Calculated properties

RuAl (Pm-3m), randomly placed Re atoms on Al sites, 11.8 per 100 lattice sites, or 24% of the Al sites by LDA on PBEsol geometries → density of states at the Fermi level 0.41 states/(eV atom)
Ti (#194), free-standing [10-10] NW (diameter 0.78 nm), 14 atoms per repeat by DFT (r2SCAN) (remark: partly reconstructed from the ideal cut; a lower magnetic state may have been missed; magnetic here, unlike the bulk, perhaps spuriously; functionals differ widely on its moments) → density of states at the Fermi level 0.891 states/(eV atom)